Computed values

Crystal; System; Theory; Remark; Result
amorphous SiN:H network in which H makes up 20% of the atoms (Si44N62H26 cell); reaction Si-H + H2 → Si-H + H2 of one molecule with one Si-H bond, at one 1.49 Å Si–H bond selected for a low transition-state energy, attacked Si coordinated by 1 H and 3 N, leaving H by 1 Si; r²SCAN+rVV10; "not checked against measurements; the glass is a bond-switching model"; energy of the pre-reaction complex relative to the gas-phase molecule and the bare glass -0.04 eV
the reaction Mo(EtCp)* → Mo* + (EtCp)* on Mo(110); -; harmonic transition-state theory on RPBE//rev-vdW-DF2; -; "lg(k_fwd/s⁻¹) at 200 °C 12.0; lg(k_fwd/s⁻¹) at 300 °C 12.2; lg(k_fwd/s⁻¹) at 400 °C 12.4; log10 of the reverse rate coefficient in s⁻¹ per surface site at 300 °C, for unit coverages of the reacting species 9.2"